Computed values

compound & method & log10 of the direct hole Auger coefficient Cp [cm⁶/s] & height of the lowest X or L valley [eV] \\
\hline
AlIn$_3$Sb$_4$ subjected to a strain of +1% & VASP (HSE06, coarse mesh) & -29.31 & 0.404 \\
In$_4$As$_3$P subjected to a strain of −2% & VASP (mBJ) & -28.10 & 0.852 \\